Calculated properties

[HSE06 hybrid DFT] C (Fd-3m), Ge on C's site next to a vacancy of C, charge 0, spin 1, about D3d symmetry, nucleus: C with 3 C at 1.51 to 1.53 Å and 1 Ge at 2.02 Å, with the most spin, mean of 6 alike: isotropic ¹³C hyperfine coupling constant = 46.1 MHz, ¹³C anisotropic hyperfine parameter b (A∥ = a + 2b) = 14.0 MHz, net unpaired spin inside the atomic Voronoi polyhedron = 0.241 electrons, net s-electron spin within the atom's projector augmented-wave sphere = 0.017 electrons, local p-channel spin population (PAW-sphere projection) = 0.154 electrons
[HSE06 hybrid DFT] 4H-SiC (P63mc), Al on Si's site next to Si on C's site, 4H polytype, charge 0, spin 1/2, on the quasi-cubic site of C and the quasi-cubic site of Si, about C3v symmetry, nucleus: C with 3 Si at 1.85 to 1.87 Å and 1 Al at 1.93 Å, 3.14 Å from the atom with the most spin, mean of 3 alike: isotropic ¹³C hyperfine coupling constant = 22.7 MHz, ¹³C anisotropic hyperfine parameter b (A∥ = a + 2b) = 6.08 MHz, net unpaired spin inside the atomic Voronoi polyhedron = 0.060 electrons, net s-electron spin within the atom's projector augmented-wave sphere = 0.004 electrons, local p-channel spin population (PAW-sphere projection) = 0.032 electrons